Simulation summary

Formula  Space group  Case  Theory  Remark  Result
BiSbTe3  P2/m, #10  Cd_{Bi} center, chemically ordered alloy, growth conditions giving the lowest formation energy, Δμ(Cd) = -1.03 eV, Δμ(Bi) = -0.67 eV with respect to elemental Cd and Bi  r²SCAN+rVV10 with HSE06 band edges + a hydrogenic model with r²SCAN's band mass  an unsure finite-size correction; not checked against measurements  formation energy (charge 0, Fermi level at VBM) 0.37 eV
α-AlF3  R-3c  Er on Al's site, with chemical potentials relative to the elements of 0 eV for Er and 0 eV for Al  r²SCAN with HSE06 band edges + a polaron self-interaction correction  not converged with the cell's size; the guest's 4f shell is frozen; not checked against measurements  formation energy (charge +1, Fermi level at VBM) -2.57 eV
YAl3N4  Cm  Sc on Al's site, an ordered alloy, on the 2a site with 4 N neighbours at a mean 1.95 Å, in the growth that favours it most, with chemical potentials relative to the elements of -3.33 eV for Sc and -2.23 eV for Al  r²SCAN with HSE06 band edges  the host itself is unstable; the chemical potentials are unsure; not checked against measurements  formation energy (charge 0, Fermi level at VBM) 0.15 eV; formation energy (charge -1, Fermi level at VBM) 4.38 eV; formation energy with the Fermi level at midgap 0.15 eV
HfZrO4  Cmmm  Be on Zr's site, in the growth that favours it most, with chemical potentials relative to the elements of -4.85 eV for Be and -9.04 eV for Zr  r²SCAN with HSE06 band edges + a polaron self-interaction correction  the host itself is unstable; the chemical potentials are unsure; not checked against measurements  formation energy (charge -1, Fermi level at VBM) 5.73 eV
Aurivillius-phase SrBi2Ta2O9  Cmc21  Ir on Bi's site, with the pure elements as reservoirs  HSE06  an unsure finite-size correction; a hybrid suits this metal reservoir poorly; not checked against measurements  formation energy (charge +6, Fermi level at VBM) -3.66 eV
MgZnO2  Pmc21  Li on Mg's site, an ordered alloy, in the growth that favours it most, with chemical potentials relative to the elements of -2.48 eV for Li and -4.85 eV for Mg  r²SCAN with HSE06 band edges  the host itself is unstable; the chemical potentials are unsure; not checked against measurements  formation energy (charge +1, Fermi level at VBM) 1.61 eV; formation energy (charge -1, Fermi level at VBM) 2.60 eV; formation energy with the Fermi level at midgap 0.67 eV
ordered Ga0.875Al0.125As  F-43m, #216  P_{Ga} center, ordered alloy, Wyckoff position 4a, neighbors: 4 As, mean distance 2.46 Å, optimal growth conditions for incorporation on this site, element-referenced chemical potentials P: -0.24 eV, Ga: -0.9 eV  r²SCAN with HSE06 band edges  not checked against measurements  formation energy (charge +2, Fermi level at VBM) 0.70 eV; formation energy (charge +1, Fermi level at VBM) 1.30 eV; formation energy (charge 0, Fermi level at VBM) 2.27 eV; formation energy with the Fermi level at midgap 2.04 eV
ordered Ga0.125Al0.875N  Cm, #8  Ag_{i} center, chemically ordered alloy, growth conditions giving the lowest formation energy, Δμ(Ag) = 0 eV with respect to elemental Ag  r²SCAN with HSE06 band edges  a lower state may be missing; an unsure finite-size correction; not checked against measurements  formation energy (charge +3, Fermi level at VBM) 4.52 eV; formation energy (charge +2, Fermi level at VBM) 4.37 eV